DFT results

When a Si atom (in SiH3; bonded to 3 H, and to O of the surface) of reacted SiH3Cl (split into SiH3 (on O) and Cl (on Hf)) on amorphous HfO2 with 6.7 OH per nm² (coverage 0.84 per nm²) is calculated with HSE06 ΔSCF on r2SCAN+rVV10 geometries (remark: not checked against measurements; one small patch, and a learned potential made the glass; other products may be lower), the shift in Si 2p3/2 binding energy from that of Si bonded to 3 H and Cl in SiH₃Cl vapor is -2.16 eV.

We ran r2SCAN ΔSCF on r2SCAN+rVV10 geometries on a Si atom (in a molecule with no bond to the surface; bonded to 4 O) of intact adsorbed Si(OEt)4 on β-Si₃N₄(0001) slab terminated by 6.0 NH₂ and 6.0 NH per square nanometer of surface (θ = 0.67 nm⁻²) (remark: not checked against measurements) and found that its core-level Si 2p3/2 binding-energy shift (relative to Si bonded to 4 O in gaseous Si(OEt)4) is -0.60 eV, its initial-state part of the Si 2p3/2 shift (relative to Si bonded to 4 O in gaseous Si(OEt)4) is 0.17 eV and its final-state (screening) part of the Si 2p3/2 shift (relative to Si bonded to 4 O in gaseous Si(OEt)4) is -0.77 eV.

We ran HSE06 ΔSCF on r2SCAN+rVV10 geometries on a Si atom (bonded to 4 O) of intact adsorbed Si(OEt)4 on dried amorphous SiO2, with strained, exposed Si and 1.4 free OH per nm² (coverage 0.69 per nm²) (remark: not checked against measurements; one small patch, and a learned potential made the glass; the surface is metastable, as it has a lower form; at best metastable, as a reacted form is lower) and found that its core-level Si 2p3/2 binding-energy shift (relative to Si bonded to 4 O in gaseous Si(OEt)4) is 1.53 eV.

We ran RPBE ΔSCF on r2SCAN+rVV10 geometries on a Si atom (in SiH; bonded to H, and to 3 Ir of the surface) of the adsorbed product of the step SiH3* → SiH2* + H* (earlier: SiH4 dissociates at its bond to H) on pristine Ir(111) (θ = 0.98 nm⁻²) (remark: not checked against measurements; one H had left the Si atom beforehand, which the equation doesn't show; the product may have lower forms) and found that its shift in Si 2p3/2 core ionisation energy (binding energy plus adsorbate-free surface work function) relative to silicon attached to 4 H in SiH₄ gas is -2.11 eV.

When a Si atom (in C3H9Si; bonded to 3 C, and to Si and Ti of the surface) of reacted SiMe3(OMe) (split into C3H9Si (on Si and Ti) and CH3O (on Ti)) on pristine (001) facet of C54-type TiSi₂ (θ = 0.64 nm⁻²) is calculated with PBEsol ΔSCF on r2SCAN+rVV10 geometries (remark: not checked against measurements; the thin slab distorts; the surface is metastable, as it has a lower form; other products may be lower), the core-level Si 2p3/2 binding-energy shift (relative to Si bonded to O and 3 C in gaseous SiMe3(OMe), after adding the adsorbate-free surface's work function) is -2.31 eV.

When a Si atom (bonded to 2 H and 2 N, and to 2 Cu of the surface) of intact adsorbed SiH2(NHtBu)2 on pristine Cu(111) (θ = 0.67 nm⁻²) is calculated with RPBE ΔSCF on r2SCAN+rVV10 geometries (remark: not checked against measurements), the core-level Si 2p3/2 binding-energy shift (relative to Si bonded to 2 H and 2 N in gaseous SiH2(NHtBu)2, after adding the adsorbate-free surface's work function) is -0.69 eV.

We ran r2SCAN ΔSCF on r2SCAN+rVV10 geometries on a Si atom (in H7NSi3; bonded to 3 H and N) of reacted trisilylamine (split into H7NSi3 (on N) and 2 × H (on Ga)) on clean GaN(101̄0) slab (θ = 1.01 nm⁻²) (remark: not checked against measurements; other products may be lower) and found that its shift in Si 2p3/2 binding energy from that of Si bonded to 3 H and N in SiH₃(NSi₂H₆) vapor is -0.60 eV, its initial-state term of the Si 2p3/2 core-level shift versus Si with 3 H and N neighbours in SiH₃(NSi₂H₆) vapour is 0.54 eV and its final-state (screening) contribution to the Si 2p3/2 core-level shift relative to Si bonded to 3 H and N in gaseous SiH₃(NSi₂H₆) is -1.14 eV.

We ran r2SCAN ΔSCF on r2SCAN+rVV10 geometries on a Si atom (bonded to 2 N and 2 C) of intact adsorbed SiMe2(NMe2)2 on Si₀.₅Ge₀.₅(100)-p(2×2) (clean, asymmetric-dimer model) (θ = 0.82 nm⁻²) (remark: not checked against measurements; one random arrangement of the alloy; at best metastable, as a reacted form is lower) and found that its Si 2p3/2 binding energy shift with respect to Si bound to 2 N and 2 C in gas-phase bis(dimethylamino)dimethylsilane is 0.85 eV, its initial-state part of the Si 2p3/2 shift (relative to Si bonded to 2 N and 2 C in gaseous SiMe2(NMe2)2) is 2.30 eV and its final-state (screening) part of the Si 2p3/2 shift (relative to Si bonded to 2 N and 2 C in gaseous SiMe2(NMe2)2) is -1.45 eV.

When a Si atom (bonded to 3 Cl and Si; one of 2 alike) of intact adsorbed Si2Cl6 on clean AlN(101̄0) slab (θ = 1.08 nm⁻²) is calculated with PBEsol ΔSCF on r2SCAN+rVV10 geometries (remark: not checked against measurements; at best metastable, as a reacted form is lower; less sure, as electrons probably drifted into a level that the hole pulls down), the Si 2p3/2 XPS chemical shift referenced to the Si atom bonded to Si and 3 Cl in the free Si₂Cl₆ molecule is -0.54 eV.

When a Si atom (bonded to 3 C and N) of intact adsorbed SiMe3(NMe2) on clean Si(111)-(2×2) adatom–rest-atom surface (θ = 0.65 nm⁻²) is calculated with HSE06 ΔSCF on r2SCAN+rVV10 geometries (remark: not checked against measurements; the real surface's full reconstruction is left out), the ΔBE(Si 2p3/2) vs. Si bonded to N and 3 C in Me3SiNMe2(g) is 0.97 eV.

When a Si atom (bonded to 2 H and 2 N) of intact adsorbed SiH2(NEt2)2 on pristine Ru(0001) (θ = 0.63 nm⁻²) is calculated with PBEsol ΔSCF on r2SCAN+rVV10 geometries (remark: not checked against measurements; at best metastable, as a reacted form is lower; a charge-transfer final state, so the main line may lie higher), the core-level Si 2p3/2 binding-energy shift (relative to Si bonded to 2 H and 2 N in gaseous SiH2(NEt2)2, after adding the adsorbate-free surface's work function) is 0.08 eV.

When a Si atom (bonded to 2 H and I, and to O of the surface) of intact adsorbed SiH2I2 on clean m-ZrO₂(1̄11) (θ = 0.75 nm⁻²) is calculated with HSE06 ΔSCF on r2SCAN+rVV10 geometries (remark: not checked against measurements; partly dissociated, with a bond stretched by over 18%; at best metastable, as a reacted form is lower), the binding-energy shift ΔEB of the Si 2p3/2 level from that of Si bound to 2 H and 2 I in gaseous SiH₂I₂ is -1.21 eV.

We ran PBEsol ΔSCF on r2SCAN+rVV10 geometries on a Si atom (in Cl4Si2; bonded to 2 Cl and Si, and to O of the surface; Si-Cl 2.04 Å, Si-Si 2.36 Å, Si-surface O 1.60 Å) of reacted Si2Cl6 (split into Cl4Si2 (on O) and 2 × Cl (on Ga)) on pristine β-Ga₂O₃(010) (θ = 0.73 nm⁻²) (remark: not checked against measurements; the surface is metastable, as it has a lower form; other products may be lower) and found that its Si 2p3/2 XPS chemical shift referenced to the Si atom bonded to Si and 3 Cl in the free Si₂Cl₆ molecule is -1.67 eV.

When a Si atom (bonded to 2 N and 2 C) of intact adsorbed SiMe2(NMe2)2 on clean InP(110) slab (θ = 0.68 nm⁻²) is calculated with PBEsol ΔSCF on r2SCAN+rVV10 geometries (remark: not checked against measurements), the Si 2p3/2 binding energy shift with respect to Si bound to 2 N and 2 C in gas-phase bis(dimethylamino)dimethylsilane is 0.27 eV.

When a Si atom (in Br2Si; bonded to 2 Br, and to Co and Si of the surface) of reacted SiBr4 (split into Br2Si (on Co and Si) and 2 × Br (on Co and Si)) on Si-terminated bare CoSi₂(111) surface (outermost trilayer Si-Co-Si) (θ = 0.91 nm⁻²) is calculated with RPBE ΔSCF on r2SCAN+rVV10 geometries (remark: not checked against measurements; other products may be lower), the shift in Si 2p3/2 core ionisation energy (binding energy plus adsorbate-free surface work function) relative to silicon attached to 4 Br in SiBr₄ gas is -3.73 eV.

When a Si atom (bonded to 2 H and 2 N, and to N of the surface) of intact adsorbed SiH2(NHtBu)2 on distorted, bare (100) slab of cubic TaN (θ = 0.65 nm⁻²) is calculated with PBEsol ΔSCF on r2SCAN+rVV10 geometries (remark: not checked against measurements; the thin slab distorts; the surface is metastable, as it has a lower form; the slab is probably too thin, so it may be 0.4 eV off), the core-level Si 2p3/2 binding-energy shift (relative to Si bonded to 2 H and 2 N in gaseous SiH2(NHtBu)2, after adding the adsorbate-free surface's work function) is -0.52 eV.

When a Si atom (in BrSi; bonded to Br, and to 4 Co of the surface) of reacted SiBr4 (split into BrSi (on Co) and 3 × Br (on Co)) on pristine Co(0001) (θ = 1.19 nm⁻²) is calculated with r2SCAN ΔSCF on r2SCAN+rVV10 geometries (remark: not checked against measurements; other products may be lower), the shift in Si 2p3/2 core ionisation energy (binding energy plus adsorbate-free surface work function) relative to silicon attached to 4 Br in SiBr₄ gas is -5.14 eV, the initial-state Si 2p3/2 binding energy shift (vs. Si bound to 4 Br in gaseous SiBr₄, work function of the adsorbate-free surface added) is -1.92 eV and the final-state (FS) term of the Si 2p3/2 CLS (ref. Si bound to 4 Br in SiBr₄ gas, adsorbate-free surface WF added) is -3.22 eV.